Calculated properties

PBEsol run on AlZn2SbO6 (R3, No. 146) finished: hole mass (harmonic mean over directions) = 2.474 m_e, shear modulus (Hill average) = 96.32 GPa, Young's modulus (Hill average) = 249.4 GPa, elastic constant C11 = 368.0 GPa, elastic constant C12 = 158.9 GPa